{"formula": "TiSn2SSe5", "sg": "P3m1", "case": "neutral Ti vacancy, 36-atom cell", "xc": "r2SCAN+rVV10", "remark": "doubtful: the moment doesn't fit the electron count, so bands are partly filled on this k-mesh", "net magnetic moment of the simulation cell (spin only) [μ_B]": 0.667, "highest spin magnetic moment among all atomic sites [μ_B]": 0.091}